Simulation summary

2L HfSe2 (parallel, AbC AbC), sites lettered from the bottom, anions in capitals / rev-vdW-DF2 (remark: not checked against measurements) / interlayer shear mode of rigid layers: 15.4 cm-1 / interlayer breathing mode of rigid layers: 28.3 cm-1
wurtzite-structure AlN containing 8.33 at.% zinc and 8.33 at.% titanium relative to total cations, (0001) film at -3% biaxial strain, one quasi-random Al40Zn4Ti4N48 cell / r²SCAN (remark: the same calculation in r2SCAN+rVV10 missed its lab check) / electromechanical coupling kt²: 2.7 %